DFT results

B2GP-PLYP-D3(BJ)//ωB97X-D3(BJ) predicts that the gas-phase ion-pair formation e⁻ + Ru(allyl)Br(CO)2 → Ru(allyl)(CO)2⁺ + Br⁻ + e⁻ (remark: not checked against measurements) has a thermochemical threshold energy at 0 K of 6.72 eV.
transition-state theory on HSE06-D3(BJ)//r2SCAN+rVV10 gives bis(ethylcyclopentadienyl)ruthenium adsorbed on a full inhibitor layer of acetylacetone (enol) (bound by Hacac + OH* → C5H7O2* + H2O; 3.3 per nm²) on amorphous HfO2 with 6.7 OH per nm² (1.19 nm² cell, gas at 10 Pa) (remark: not checked against measurements; crowded by its periodic images; one patch of a glass that a learned potential made; with estimated vibrations) a log10 of the equilibrium fractional coverage by the intact molecule, ignoring reactions (250 °C) of -6.9.
r2SCAN+rVV10 on rev-vdW-DF2 geometries predicts that an ordered monolayer of the sulfonic acid C10H5F17O3S (R-SO3H → RSO3* + ½ H2, R = 1H,1H,2H,2H-perfluorodecyl) on bare Cu(111) (3.04 molecules per nm², 1 per cell) (remark: this kind of calculation missed its lab check; such changes were mostly too negative) has a change in work function on coating of -0.06 eV.
PBE0-D3(BJ) predicts that gaseous SnCl2(SMe2) has a dipole moment of 4.95 D, a HOMO energy of -7.06 eV, a calculated HOMO-LUMO gap of 5.60 eV, a zero-point energy of 208.8 kJ/mol, a standard entropy at 298 K of 436 J/(mol K) and a harmonic wavenumber of the strongest infrared band of 304 cm-1.
rev-vdW-DF2 gives an adlayer of EtCp on Al-terminated RuAl(100) (1.61 nm² of surface per periodic cell) (remark: not checked against measurements) a mean formation energy per adsorbate (5.6 per nm², against CH4(g) and H2(g)) of 6.84 eV.
r2SCAN+rVV10 predicts that a wurtzite Al0.67Sc0.33N(0001) thin-film capacitor with its top and bottom Pt(111) electrodes shorted together (8 cation planes thick, ordered alloy with zigzag chains of the rarer cation, fcc Pt strained to fit the film, abrupt single-domain model, with 1/3 N added for each outermost cation at its top interface, polarized away from the top interface, planes counted from the interface that the polarization points away from) (remark: not checked against measurements) has an out-of-plane polar cation-anion offset in cation plane 1 of 0.40 Å, an out-of-plane polar cation-anion offset in cation plane 2 of 0.50 Å, an out-of-plane polar cation-anion offset in cation plane 3 of 0.50 Å, an out-of-plane polar cation-anion offset in cation plane 4 of 0.50 Å, an out-of-plane polar cation-anion offset in cation plane 5 of 0.50 Å and an out-of-plane polar cation-anion offset in cation plane 6 of 0.50 Å.
B2GP-PLYP-D3(BJ)//ωB97X-D3(BJ) gives the gas-phase dissociative ionization e⁻ + SnCl3(OEt) → SnCl3 + OEt⁺ (rearranged) + 2 e⁻ (remark: not checked against measurements) a thermochemical threshold energy at 0 K of 9.39 eV.
ωB97M-V//ωB97X-D3(BJ) gives the gas-phase dissociative electron attachment e⁻ + Cu(hfac) → Cu⁻ + hfac (hfac: hexafluoroacetylacetonato) (remark: not checked against measurements) a thermochemical threshold energy at 0 K of 2.68 eV.